| crystal | space group | method | result |
|---|---|---|---|
| Na3BaCa2BiSb2 | Amm2, orthorhombic | r2SCAN+rVV10 | electron density of states mass 0.50 m_e; effective density of conduction states at 300 K 9e+18 per cm³; distance to the next conduction band 0.26 eV; hole mass 0.57 m_e; hole density of states mass 0.85 m_e; effective density of valence states at 300 K 2e+19 per cm³ |
| RbTlGeI4 | I4mm, tetragonal | r2SCAN+rVV10 | electron density of states mass 0.73 m_e; effective density of conduction states at 300 K 1.5e+19 per cm³; distance to the next conduction band 0.00 eV; hole mass 0.11 m_e; hole density of states mass 0.42 m_e; effective density of valence states at 300 K 6.8e+18 per cm³ |
| CaBO2(OH) | P21, monoclinic | r²SCAN | electron density of states mass 0.54 m_e; effective density of conduction states at 300 K 1e+19 per cm³; distance to the next conduction band 0.82 eV; hole mass 2.3 m_e; hole density of states mass 3.4 m_e; effective density of valence states at 300 K 1.5e+20 per cm³ |
| Ba(ClO3)2·H2O | C2/c, monoclinic | r²SCAN | electron density of states mass 6.1 m_e; effective density of conduction states at 300 K 3.8e+20 per cm³; distance to the next conduction band 0.00 eV; hole mass 6.0 m_e; hole density of states mass 12 m_e; effective density of valence states at 300 K 1.1e+21 per cm³ |
| KNaPuBr6 | P-31c | r2SCAN+rVV10 | electron density of states mass 14 m_e; effective density of conduction states at 300 K 1.3e+21 per cm³; distance to the next conduction band of its spin 0.00 eV; distance to the conduction bottom of the other spin 1.13 eV; hole mass 5.0 m_e; hole density of states mass 2.8 m_e |
| Ga2ThBr6 | Pnnm, orthorhombic | r2SCAN+rVV10 | electron density of states mass 22 m_e; effective density of conduction states at 300 K 2.6e+21 per cm³; distance to the next conduction band 0.00 eV; hole mass 0.69 m_e; hole density of states mass 0.73 m_e; effective density of valence states at 300 K 1.6e+19 per cm³ |
| C12H22O6Zn | P-1, triclinic | r2SCAN+rVV10 | electron density of states mass 4.3 m_e; effective density of conduction states at 300 K 2.2e+20 per cm³; distance to the next conduction band 0.03 eV; hole mass 15 m_e; hole density of states mass 13 m_e; effective density of valence states at 300 K 1.2e+21 per cm³ |
| ZnMnCr4S8 | F-43m, cubic | r²SCAN | electron density of states mass 0.22 m_e; effective density of conduction states at 300 K 2.6e+18 per cm³; distance to the next conduction band of its spin 0.37 eV; distance to the conduction bottom of the other spin 0.23 eV; hole mass 0.73 m_e; hole density of states mass 1.2 m_e |
| Sr4As3 | Pbam, orthorhombic | r2SCAN+rVV10 | electron density of states mass 1.1 m_e; effective density of conduction states at 300 K 2.8e+19 per cm³; distance to the next conduction band 0.00 eV; hole mass 0.84 m_e; hole density of states mass 0.92 m_e; effective density of valence states at 300 K 2.2e+19 per cm³ |
| NaCaYCdF8 | I-4m2, tetragonal | r²SCAN | electron density of states mass 0.63 m_e; effective density of conduction states at 300 K 1.3e+19 per cm³; distance to the next conduction band 2.06 eV; hole mass 3.6 m_e; hole density of states mass 6.8 m_e; effective density of valence states at 300 K 4.4e+20 per cm³ |
| Ba3Pb(SO4)4 | Pm, monoclinic | r²SCAN | electron density of states mass 6.1 m_e; effective density of conduction states at 300 K 3.8e+20 per cm³; distance to the next conduction band 0.39 eV; hole mass 19 m_e; hole density of states mass 14 m_e; effective density of valence states at 300 K 1.3e+21 per cm³ |
| RaEuZr2O6 | P4/mmm, tetragonal | r²SCAN | electron density of states mass 0.62 m_e; effective density of conduction states at 300 K 1.2e+19 per cm³; distance to the next conduction band of its spin 0.00 eV; distance to the conduction bottom of the other spin 0.11 eV; hole density of states mass 48 m_e; effective density of valence states at 300 K 8.3e+21 per cm³ |
| olivine-type NaGdGeO4 | - | r²SCAN | electron density of states mass 0.48 m_e; effective density of conduction states at 300 K 8.3e+18 per cm³; distance to the next conduction band of its spin 0.78 eV; hole mass 3.8 m_e; hole density of states mass 6.7 m_e; effective density of valence states at 300 K 4.4e+20 per cm³ |
| Tl4CdI6 | P4/mnc, tetragonal | r2SCAN+rVV10 | electron density of states mass 0.35 m_e; effective density of conduction states at 300 K 5.1e+18 per cm³; distance to the next conduction band 0.06 eV; hole mass 0.63 m_e; hole density of states mass 0.63 m_e; effective density of valence states at 300 K 1.2e+19 per cm³ |
| LaZnInTe3 | Cmcm, orthorhombic | r2SCAN+rVV10 | electron density of states mass 0.99 m_e; effective density of conduction states at 300 K 2.5e+19 per cm³; distance to the next conduction band 0.00 eV; hole mass 0.45 m_e; hole density of states mass 0.73 m_e; effective density of valence states at 300 K 1.6e+19 per cm³ |
| ScSbO3 | R3m, rhombohedral | r²SCAN | electron density of states mass 1.3 m_e; effective density of conduction states at 300 K 3.7e+19 per cm³; distance to the next conduction band 1.23 eV; hole mass 2.3 m_e; hole density of states mass 11 m_e; effective density of valence states at 300 K 9.5e+20 per cm³ |
| BaN | C2/m | r2SCAN+rVV10 | electron density of states mass 2.9 m_e; effective density of conduction states at 300 K 1.2e+20 per cm³; distance to the next conduction band of its spin 0.23 eV; hole mass 3.6 m_e; hole density of states mass 4.8 m_e; effective density of valence states at 300 K 2.7e+20 per cm³ |
| Cs2CaMgBi2 | P-4m2 | r2SCAN+rVV10 | electron density of states mass 0.15 m_e; effective density of conduction states at 300 K 1.5e+18 per cm³; distance to the next conduction band 0.72 eV; hole mass 1.2 m_e; hole density of states mass 2.4 m_e; effective density of valence states at 300 K 9.4e+19 per cm³ |
| Ni2FeV3(PO4)6 | P1, triclinic | r2SCAN+U | electron density of states mass 17 m_e; effective density of conduction states at 300 K 1.7e+21 per cm³; distance to the next conduction band of its spin 0.01 eV; hole density of states mass 14 m_e; effective density of valence states at 300 K 1.4e+21 per cm³; distance to the next valence band of its spin 0.21 eV |
| MnFeGaO4 | Imma, orthorhombic | r2SCAN+U | electron density of states mass 1.7 m_e; effective density of conduction states at 300 K 5.4e+19 per cm³; distance to the next conduction band of its spin 0.14 eV; distance to the conduction bottom of the other spin 1.15 eV; hole mass 1.3 m_e; hole density of states mass 1.3 m_e |
| Ba5Hf2N6 | P-1, triclinic | r²SCAN | electron density of states mass 0.56 m_e; effective density of conduction states at 300 K 1.1e+19 per cm³; distance to the next conduction band 0.58 eV; hole mass 4.9 m_e; hole density of states mass 7.5 m_e; effective density of valence states at 300 K 5.1e+20 per cm³ |
| VO2 | P-1 | r2SCAN+U | electron density of states mass 1.8 m_e; effective density of conduction states at 300 K 6.3e+19 per cm³; distance to the next conduction band of its spin 0.06 eV; distance to the conduction bottom of the other spin 0.86 eV; hole mass 6.6 m_e; hole density of states mass 7.4 m_e |
| BaMgGeS4 | P21/m, monoclinic | r2SCAN+rVV10 | electron density of states mass 0.92 m_e; effective density of conduction states at 300 K 2.2e+19 per cm³; distance to the next conduction band 0.50 eV; hole mass 1.3 m_e; hole density of states mass 2.8 m_e; effective density of valence states at 300 K 1.2e+20 per cm³ |
| PtVO4 | I41md | r²SCAN | electron density of states mass 5.9 m_e; effective density of conduction states at 300 K 3.6e+20 per cm³; distance to the next conduction band of its spin 0.14 eV; hole mass 3.0 m_e; hole density of states mass 6.7 m_e; effective density of valence states at 300 K 4.4e+20 per cm³ |
| Cs2TcBr6 | Fm-3m, cubic | r2SCAN+rVV10 | electron density of states mass 3.0 m_e; effective density of conduction states at 300 K 1.3e+20 per cm³; distance to the next conduction band of its spin 0.09 eV; hole mass 2.8 m_e; hole density of states mass 5.0 m_e; effective density of valence states at 300 K 2.8e+20 per cm³ |
| RbK3Cd2Pb2 | Pm | r²SCAN | electron density of states mass 0.73 m_e; effective density of conduction states at 300 K 1.6e+19 per cm³; distance to the next conduction band 0.29 eV; hole mass 0.80 m_e; hole density of states mass 0.97 m_e; effective density of valence states at 300 K 2.4e+19 per cm³ |
| NaGeO(AsO4) | C2/c, monoclinic | r²SCAN | electron density of states mass 0.38 m_e; effective density of conduction states at 300 K 5.8e+18 per cm³; distance to the next conduction band 1.98 eV; hole mass 4.0 m_e; hole density of states mass 7.6 m_e; effective density of valence states at 300 K 5.3e+20 per cm³ |
| Cu15Nb2V3S20 | P-42m, tetragonal | r²SCAN | electron density of states mass 2.6 m_e; effective density of conduction states at 300 K 1e+20 per cm³; distance to the next conduction band 0.03 eV; hole mass 1.1 m_e; hole density of states mass 1.4 m_e; effective density of valence states at 300 K 4.3e+19 per cm³ |
| MnPuI6 | P-31m | r2SCAN+U+rVV10 | electron density of states mass 12 m_e; effective density of conduction states at 300 K 9.8e+20 per cm³; distance to the next conduction band of its spin 0.13 eV; hole mass 2.5 m_e; hole density of states mass 3.6 m_e; effective density of valence states at 300 K 1.7e+20 per cm³ |
| IBrCl | P1 | r2SCAN+rVV10 | electron density of states mass 12 m_e; effective density of conduction states at 300 K 9.9e+20 per cm³; distance to the next conduction band 0.17 eV; hole mass 0.83 m_e; hole density of states mass 2.3 m_e; effective density of valence states at 300 K 8.5e+19 per cm³ |
| K4OF2 | Pbam, orthorhombic | r²SCAN | electron density of states mass 0.52 m_e; effective density of conduction states at 300 K 9.4e+18 per cm³; distance to the next conduction band 0.88 eV; hole mass 9.6 m_e; hole density of states mass 19 m_e; effective density of valence states at 300 K 2.1e+21 per cm³ |
| Fr2PaBr6 | Fm-3m, cubic | r2SCAN+rVV10 | electron density of states mass 7.6 m_e; effective density of conduction states at 300 K 5.3e+20 per cm³; distance to the next conduction band of its spin 0.00 eV; distance to the conduction bottom of the other spin 0.49 eV; hole density of states mass 22 m_e; effective density of valence states at 300 K 2.5e+21 per cm³ |